DFT results

DFT-LDA gives Sn3SiGe2 in Imm2 (+1% biaxial strain in the (001) plane) a strain energy per atom of 1.643 meV per atom and a ⟨σ∥⟩ (tension positive) of 0.963 GPa.
MACE-MPA-0 (machine-learned potential) predicts that SnZrBa₂O₆ in P4/mmm (+2.4% (001) biaxial strain) has a strain energy per atom of 14.30 meV per atom and a ⟨σ∥⟩ (tension positive) of 6.008 GPa.
SevenNet-0 (machine-learned potential) predicts that α-Si₃N₄ (-0.5% (101̄0) biaxial strain) has a strain energy per atom of 0.744 meV per atom and a ⟨σ∥⟩ (tension positive) of -2.259 GPa.
GGA-PBEsol predicts that Zn₇MgO₈ in C2/m (-1% (001) biaxial strain) has a strain energy per atom of 1.832 meV per atom and a ⟨σ∥⟩ (tension positive) of -2.869 GPa.
MACE-MPA-0 (machine-learned potential) gives Pt₂VSi₃ in Pmc2₁ (+3% (001) biaxial strain) a strain energy per atom of 22.57 meV per atom and a ⟨σ∥⟩ (tension positive) of 7.835 GPa.
PET-OMat-S (machine-learned potential) predicts that W₂TeO₉ in Cmmm (-1.2% uniaxial deformation along [001]) has a strain energy per atom of 3.787 meV per atom and an applied uniaxial stress (σ > 0 for tension) of -6.705 GPa.
SevenNet-0 (machine-learned potential) gives a 2D form of BiSbSe₃ (ε_biax = +4.8% in plane) a strain energy per atom of 23.74 meV per atom and an average in-plane stress (tensile positive) of 2.431 N/m.
EAM (force field) predicts that L10 NiFe in P4/mmm (+1% biaxial strain in the (001) plane) has a strain energy per atom of 0.750 meV per atom and a ⟨σ∥⟩ (tension positive) of 0.988 GPa.
GGA-PBE predicts that Zn₂Cu₃Ca in Cmmm ((010) plane strained biaxially by -3%, remaining dimensions unchanged) (remark: doubtful) has a strain energy per atom of 22.88 meV per atom and a ⟨σ∥⟩ (tension positive) of -6.856 GPa.
PET-OMat-S (machine-learned potential) predicts that Y4AgHg2In in R-3m (+2.25% shear strain between [0001] and [11-20]) has a strain energy per atom of 0.794 meV per atom and a τ of 0.443 GPa.
GGA-PBEsol gives Ge₃Si₃N₈ in Pm (-1% (100) biaxial strain) a strain energy per atom of 3.013 meV per atom and a ⟨σ∥⟩ (tension positive) of -4.050 GPa.
EAM (force field) gives Mo₂W in Fmmm (-2% uniaxial deformation along [001]) a strain energy per atom of 6.873 meV per atom and an applied uniaxial stress (σ > 0 for tension) of -6.944 GPa.
GGA-PBEsol predicts that AlNaCs₂Cl₆ in Fm3̄m (-1% (001) biaxial strain) has a strain energy per atom of 0.863 meV per atom and a ⟨σ∥⟩ (tension positive) of -0.522 GPa.
GGA-PBE gives W3Mo5N8 in P3m1 (+2% biaxial strain in the (0001) plane) a strain energy per atom of 13.37 meV per atom and a ⟨σ∥⟩ (tension positive) of 10.85 GPa.
MACE-MPA-0 (machine-learned potential) predicts that wurtzite AlP in P63mc (-1% biaxial strain in the (0001) plane) has a strain energy per atom of 2.562 meV per atom and a ⟨σ∥⟩ (tension positive) of -2.004 GPa.
rev-vdW-DF2 predicts that Hf₂S₂SeTe in P3m1 (+2.4% (0001) biaxial strain) has a strain energy per atom of 12.64 meV per atom and a ⟨σ∥⟩ (tension positive) of 3.370 GPa.
GGA-PBE gives Pt3Pb2TeS in R3m (+0.75% biaxial strain in the (0001) plane) a strain energy per atom of 0.208 meV per atom and a ⟨σ∥⟩ (tension positive) of 0.291 GPa.
GGA-PBEsol predicts that ZnSiO₃ in R32 (-2% uniaxial deformation along [0001]) has a strain energy per atom of 4.412 meV per atom and an applied uniaxial stress (σ > 0 for tension) of -7.753 GPa.
SevenNet-0 (machine-learned potential) gives GaInAl₂O₆ in R3 (+2% (0001) biaxial strain) a strain energy per atom of 10.27 meV per atom and a ⟨σ∥⟩ (tension positive) of 8.070 GPa.
PET-MAD-S 1.6+D3(BJ) (machine-learned potential) predicts that ZnCd₂Cl₆ in C2/m (+1.6% (010) biaxial strain) has a strain energy per atom of 1.712 meV per atom and a ⟨σ∥⟩ (tension positive) of 0.705 GPa.
DFT-LDA predicts that L11 PtCu in R-3m (+2% biaxial strain in the (0001) plane) (remark: doubtful) has a strain energy per atom of 15.11 meV per atom.
GGA-PBEsol gives Ge₂Si₃ in Cm ((010) plane strained biaxially by -3%, remaining dimensions unchanged) (remark: doubtful) a strain energy per atom of 26.98 meV per atom.
MACE-MPA-0 (machine-learned potential) gives Sn₂Al₂FeMn in P4̄m2 ((001) plane strained biaxially by -3.6%, remaining dimensions unchanged) a strain energy per atom of 25.47 meV per atom and a ⟨σ∥⟩ (tension positive) of -7.287 GPa.
GGA-PBE gives GaBi₂ScO₆ in R3 (-1% uniaxial deformation along [0001]) a strain energy per atom of 0.548 meV per atom and an applied uniaxial stress (σ > 0 for tension) of -1.331 GPa.
PET-MAD-S 1.6 (machine-learned potential) gives SnSiGe₂ in P4̄m2 (+3.6% uniaxial deformation along [001], cell otherwise fixed) a strain energy per atom of 9.478 meV per atom and an applied uniaxial stress (σ > 0 for tension) of 3.345 GPa.
PET-OMat-S (machine-learned potential) predicts that MnNbN in I4₁md (+1% (001) biaxial strain) has a strain energy per atom of 2.836 meV per atom and a ⟨σ∥⟩ (tension positive) of 3.483 GPa.
DFT-LDA gives In₄SbP₃ in P4̄3m (+0.8% (001) biaxial strain) a strain energy per atom of 0.769 meV per atom and a ⟨σ∥⟩ (tension positive) of 0.613 GPa.
r²SCAN gives TiZrHf₂O₈ in C222 (+0.5% (001) biaxial strain) a strain energy per atom of 0.411 meV per atom and a ⟨σ∥⟩ (tension positive) of 0.972 GPa.
PET-MAD-S 1.6 (machine-learned potential) predicts that SiO₂ in P1 (-0.5% (001) biaxial strain) has a strain energy per atom of 0.247 meV per atom and a ⟨σ∥⟩ (tension positive) of -0.448 GPa.
MACE-MPA-0+D3(BJ) (machine-learned potential) predicts that Al₄ZnMgO₈ in F4̄3m ((001) plane strained biaxially by +3.6%, remaining dimensions unchanged) has a strain energy per atom of 30.91 meV per atom and a ⟨σ∥⟩ (tension positive) of 13.23 GPa.
PET-OMat-S (machine-learned potential) gives LaGa2 in P6/mmm (+1% biaxial strain in the (0001) plane) a strain energy per atom of 2.061 meV per atom and a ⟨σ∥⟩ (tension positive) of 1.362 GPa.
GGA-PBEsol gives ZnCdSe₂ in P3m1 (-3% uniaxial deformation along [11̄00]) a strain energy per atom of 3.949 meV per atom and an applied uniaxial stress (σ > 0 for tension) of -1.550 GPa.